Simulation summary

DFT-HSE06 run on (001) monoclinic PaCs2F7 surface (C2/c), slab thickness = 3.5 Å finished: IP = 9.0 eV
DFT-HSE06 run on (010) monoclinic RbCl2F surface (Cm), slab thickness = 9.2 Å finished: IP = 7.2 eV
HSEsol run on (010) orthorhombic ordered PbS0.4Se0.2Te0.4 surface (Imm2), slab thickness = 9.3 Å finished: IP = 4.9 eV
DFT-PBEsol run on SrHOI (Pnma), (010) surface, 8.4 Å film finished: IP = 5.3 eV